Calculated properties

Q: What does ωB97M-V//r²SCAN+rVV10 with a CCSD(T) cluster correction give for the reaction Si-H* + SiMe3Cl → Si-SiMe3* + HCl (ligand exchange on a hydrogen-ended surface) on Si(100)-2×1 with both atoms of every dimer capped by a single H (1.18 nm² cell) (remark: not checked against measurements)?
A: The ΔE_ads before reaction (negative if bound) is -0.38 eV, the E_rxn (separated products vs. separated reactants) is 0.73 eV, the reaction energy to the adsorbed product state, referenced to the separated reactants, before desorption is 0.70 eV and the energy needed to release the adsorbed product into the gas phase is 0.03 eV.

Task: estimate the r²SCAN with semicore states result for an O atom (bonded to 4 In at 2.04 to 2.43 Å) in amorphous InZnO_x (In/Zn = 5/1) (defect-free, quenched sample 1) (remark: such values missed their lab check; a learned potential made the glass).
Answer: nuclear quadrupole coupling constant C_Q of ¹⁷O 3.23 MHz

Task: estimate the HSE06-D3(BJ)//r²SCAN+rVV10 result for gaseous InF(CH3)2 (remark: only r2SCAN+rVV10 has a lab check's verdict).
Answer: association energy of two monomers per dimer, negative if bound -1.92 eV

Task: estimate the ωB97M-V//r²SCAN+rVV10 result for the reaction O-H* + GaMe3 → O-GaMe2* + CH4 (first ligand exchange) on hydroxylated (0001) surface of α-Al2O3 with a bridging OH density of 15.3 nm⁻² (1.37 nm² cell) (remark: not checked against measurements).
Answer: ΔE_ads before reaction (negative if bound) -1.20 eV, E_rxn (separated products vs. separated reactants) -1.10 eV, energy of the separated products relative to the separated reactants, at the best site found -1.49 eV, reaction energy to the adsorbed product state, referenced to the separated reactants, before desorption -1.30 eV and energy needed to release the adsorbed product into the gas phase 0.21 eV